DFT results

Q: What does WC give for Ta5Ru (C2/m) (-1% biaxial strain in the (001) plane)?
A: The density of states within about 0.2 eV of the Fermi energy is 0.706 states/eV per atom.

Task: estimate the r2SCAN-L result for Ti5Cu4Al (P4/mmm).
Answer: density of states within about 0.2 eV of the Fermi energy 1.246 states/eV per atom

Task: estimate the r2SCAN result for ReFe2Al (F-43m) (on the lattice of MnFe2Al).
Answer: bulk elastic modulus 213 GPa

Task: estimate the r2SCAN+rVV10 result for MgSnSi2O6 (R-3).
Answer: volume 12.4 Å^3/atom